Computed values

At the r²SCAN level, the zinc-blende HgSe (110) surface in No. 216 (13.0 Å slab) shows a mean nearest-neighbour distance of 2.605 Å, a slab thickness between the outermost nuclei of 11.36 Å and a minimum distance between any two atoms of 2.604 Å. At the GGA-PBEsol level, the β-Hg (110) surface (13.4 Å slab) shows a mean nearest-neighbour distance of 3.155 Å, a slab thickness between the outermost nuclei of 10.88 Å and a minimum distance between any two atoms of 3.155 Å. At the GGA-PBEsol level, the (10-10) surface of hcp Ru in P63/mmc (9.3 Å film) shows a mean nearest-neighbour distance of 2.595 Å, a slab thickness between the outermost nuclei of 7.527 Å and a minimum distance between any two atoms of 2.580 Å. At the LDA level, the hexagonal ordered Hf0.5Ti0.5N (11-20) surface in No. 187 (7.5 Å slab) shows a mean nearest-neighbour distance of 2.051 Å, a slab thickness between the outermost nuclei of 6.063 Å and a minimum distance between any two atoms of 1.944 Å. According to LDA, the orthorhombic Bi2Se3 (100) surface in No. 62 (11.6 Å slab) has a mean nearest-neighbour distance of 2.754 Å, a slab thickness between the outermost nuclei of 11.05 Å and a minimum distance between any two atoms of 2.662 Å. According to r²SCAN, the rock-salt LiCl (110) surface in No. 225 (10.7 Å slab) (remark: doubtful) has a mean nearest-neighbour distance of 2.420 Å, a slab thickness between the outermost nuclei of 9.086 Å and a minimum distance between any two atoms of 2.357 Å. At the GGA-PBEsol level, the (11-20) surface of CoNi2Si6 in P-3m1 (5.7 Å film) shows a mean nearest-neighbour distance of 2.298 Å, a slab thickness between the outermost nuclei of 3.962 Å and a minimum distance between any two atoms of 2.278 Å. According to GGA-PBE, a (110) film of KCl (about 9 Å thick, with Cs for the outermost K) has a mean nearest-neighbour distance of 3.167 Å, a thickness d from the bottommost to the topmost atom of 7.359 Å and a substituent–host nearest-neighbor distance in the film of 3.192 Å.